Simulation summary

- Nb<sub>2</sub>Ni<sub>2</sub>Au (space group P4/mbm, tetragonal), 197Au Mössbauer spectrum: DFT (r2SCAN) QS(Au) 2.34 mm/s, electric field gradient V<sub>zz</sub> at Au 22.1 ×10²¹ V/m², electric field gradient asymmetry η at the gold nucleus 0.00
- MgFe2Al9 (space group P6/mmm): r2SCAN with spin–orbit coupling orbital moment of Fe for c-axis magnetisation 0.019 μ_B, orbital moment μ<sub>L</sub> of Fe for spins parallel to the a axis 0.021 μ_B
- BiGaTeO<sub>6</sub> (space group P312, trigonal), Ga<sub>Te</sub> defect, growth conditions most conducive to defect formation: r2SCAN with HSE06 band edges defect formation energy of the -2 charge state for E<sub>F</sub> at the valence band edge 5.50 eV, defect formation energy of the -3 charge state for E<sub>F</sub> at the valence band edge 6.14 eV
- NaCl-type baria, Y<sub>Ba</sub> defect, growth conditions most conducive to defect formation: r2SCAN with HSE06 band edges (remark: further charges may be stable) defect formation energy at mid-gap -1.08 eV
- Sr<sub>3</sub>Au<sub>2</sub>Ga<sub>3</sub> (space group Cmcm, orthorhombic): DFT (r2SCAN) electric field gradient V<sub>zz</sub> at Au 35.0 ×10²¹ V/m², electric field gradient asymmetry η at the gold nucleus 0.08, modulus of the gold nuclear quadrupole coupling e²Qq/h 464 MHz, highest nuclear quadrupole resonance frequency of gold 232 MHz
- Y<sub>2</sub>FeAu (space group P4/mmm, tetragonal): DFT (r2SCAN) highest nuclear quadrupole resonance frequency of gold 122 MHz
- Co<sub>2</sub>IrAl<sub>4</sub> (space group R-3m, rhombohedral): DFT (r2SCAN) electric field gradient asymmetry η at the cobalt nucleus 0.60, electric field gradient V<sub>zz</sub> at Ir 1.99 ×10²¹ V/m², electric field gradient asymmetry η at the iridium nucleus 0.06
- Zr<sub>2</sub>V<sub>2</sub>C<sub>3</sub> (space group C2/m, monoclinic), neutral v<sub>Zr</sub> defect, Zr-rich: DFT (r2SCAN) energy of formation with atoms fixed at their unrelaxed positions 6.91 eV
- Pr<sub>3</sub>Ir<sub>4</sub>Ge<sub>13</sub> (space group Pm-3n, cubic): DFT (r2SCAN) electric field gradient V<sub>zz</sub> at Ir 9.52 ×10²¹ V/m², electric field gradient asymmetry η at the iridium nucleus 0.00, modulus of the iridium nuclear quadrupole coupling e²Qq/h 188 MHz, highest nuclear quadrupole resonance frequency of iridium 93.9 MHz
- cesium hexaiodoplatinate(IV) (Cs<sub>2</sub>PtI<sub>6</sub>) (space group Fm-3m, cubic): HSE06 with spin–orbit coupling intrinsic Seebeck coefficient at 600 K -527 μV K⁻¹, intrinsic Seebeck coefficient at 900 K -368 μV K⁻¹
- PdPt<sub>4</sub>Au<sub>4</sub> (space group I4/mmm, tetragonal): DFT (r2SCAN) electric field gradient V<sub>zz</sub> at Pt 1.42 ×10²¹ V/m², electric field gradient asymmetry η at the platinum nucleus 0.52
- amorphous Ti0.9Ca0.1O1.9 on GaN: r2SCAN with hybrid band edges (remark: a learned potential made the glass; this method missed its lab check) valence-band edge of the semiconductor above that of the insulator 1.079 eV
- C<sub>15</sub>H<sub>14</sub>AuCl<sub>2</sub>NS<sub>2</sub> (space group C2/c, monoclinic): r2SCAN+rVV10 electric field gradient V<sub>zz</sub> at Au 8.98 ×10²¹ V/m², electric field gradient asymmetry η at the gold nucleus 0.30
- cubic GaP(110)/tetragonal Bi<sub>2</sub>O<sub>2</sub>Se(103) heterojunction: r2SCAN+rVV10 with HSE06 band edges conduction-band edge of the film above that of the substrate 1.82 eV
- ScAu<sub>4</sub> (space group I4/m, tetragonal): DFT (r2SCAN) electric field gradient V<sub>zz</sub> at Au -7.64 ×10²¹ V/m², electric field gradient asymmetry η at the gold nucleus 0.51
- SrSnTeO<sub>6</sub> (space group P312, trigonal), Sn<sub>Sr</sub> defect, growth conditions most conducive to defect formation: r2SCAN with HSE06 band edges (remark: further charges may be stable) defect formation energy of the +1 charge state for E<sub>F</sub> at the valence band edge 0.19 eV
- CoPdTe<sub>6</sub> (space group P-1, triclinic): DFT (r2SCAN) average volume per atom 25.9 Å³ per atom
- CaY<sub>2</sub>ZrO<sub>6</sub> (space group R3, rhombohedral), Co<sub>Zr</sub> defect, growth conditions most conducive to defect formation: r2SCAN with HSE06 band edges (remark: further charges may be stable) defect formation energy of the +3 charge state for E<sub>F</sub> at the valence band edge -0.06 eV, defect formation energy of the +2 charge state for E<sub>F</sub> at the valence band edge -0.64 eV, defect formation energy of the +1 charge state for E<sub>F</sub> at the valence band edge 0.23 eV
- hexagonal Pd<sub>2</sub>Si(10-10) grown on trigonal BeF<sub>2</sub>(10-11): r2SCAN+rVV10 shortest nearest-neighbor distance across the interface 1.81 angstrom, interface dipole (ID) -0.98 eV
- ZrCo4Sn (space group F-43m): DFT (r2SCAN) spin-wave stiffness constant D 615 meV Å², exchange stiffness constant A<sub>ex</sub> 18 pJ/m
- Fe<sub>4</sub>Co<sub>8</sub>Al<sub>3</sub>Si (space group R-3m, rhombohedral): r2SCAN with spin–orbit coupling orbital moment of Si for c-axis magnetisation -0.002 μ_B, orbital moment μ<sub>L</sub> of Si for spins parallel to the a axis -0.002 μ_B
- wurtzite ZnO (space group P63mc), on the r2SCAN structure: G0W0@r2SCAN calculated bandgap 3.14 eV; vs experimental value: band gap 3.37 eV (wurtzite)
- H<sub>2</sub>SeO<sub>4</sub> (space group P2<sub>1</sub>2<sub>1</sub>2<sub>1</sub>, orthorhombic): r2SCAN+rVV10 rms vibrational amplitude of H in the a direction at 298 K 0.164 angstrom, rms displacement u<sub>rms</sub> of H along [010] at T = 298 K 0.168 angstrom, H c-axis RMS displacement at 298 K 0.201 angstrom, rms vibrational amplitude of Se in the a direction at 298 K 0.097 angstrom, rms displacement u<sub>rms</sub> of Se along [010] at T = 298 K 0.107 angstrom, Se c-axis RMS displacement at 298 K 0.126 angstrom
- AgCuZnSiTe<sub>4</sub> (space group I-4, tetragonal), H<sub>i</sub> defect: hybrid DFT (HSE06) (+/-) charge transition level above the VBM 0.27 eV, (+/-) charge transition level below the CBM 0.71 eV
- RuSe2 (space group Pa-3), on the r2SCAN structure: G0W0@PBE calculated bandgap 0.61 eV; vs experimental value: band gap 0.9 eV
- β-gallium sesquioxide, nearest-neighbor Sn<sub>Ga</sub>–V<sub>O</sub> pair: DFT (r2SCAN) (remark: Sn_Ga–v_O(+3) is lower with its parts further apart; Sn_Ga–v_O(+2) is lower with its parts further apart) metastable (3+/2+) charge transition level above the VBM 1.61 eV
- CrAsTe (space group Pca21): r2SCAN with spin–orbit coupling magnetocrystalline anisotropy K 0.057 MJ/m³, anisotropy energy E<sub>ani</sub> 0.023 meV per magnetic atom
- Cs6Au2IBr3 (space group C2/m): r2SCAN+rVV10 electric field gradient V<sub>zz</sub> at Au 0.77 ×10²¹ V/m², electric field gradient asymmetry η at the gold nucleus 0.79, modulus of the gold nuclear quadrupole coupling e²Qq/h 10.2 MHz, highest nuclear quadrupole resonance frequency of gold 5.58 MHz
- K2Os(OH)6 (space group P-1): DFT (r2SCAN) hole effective mass m<sub>h</sub>* at 4° from [001] 2.6 mₑ, hole eff. mass (17° from [1−10]) 12 mₑ, hole eff. mass (22° from [11−1]) 31 mₑ
- V<sub>2</sub>NiIr<sub>9</sub> (space group P4/mmm, tetragonal): r2SCAN with spin–orbit coupling magnetocrystalline anisotropy K 0.091 MJ/m³, anisotropy energy E<sub>ani</sub> 0.093 meV per magnetic atom
- Ti<sub>2</sub>AuGa<sub>2</sub> (space group P4/mbm, tetragonal), 197Au Mössbauer spectrum: DFT (r2SCAN) QS(Au) -0.18 mm/s, electric field gradient V<sub>zz</sub> at Au -1.67 ×10²¹ V/m², electric field gradient asymmetry η at the gold nucleus 0.00
- nevskite (BiSe) (space group P-3m1), electrons: HSE06 with spin–orbit coupling S (600 K, doping 1e+21 cm⁻³) -42 μV K⁻¹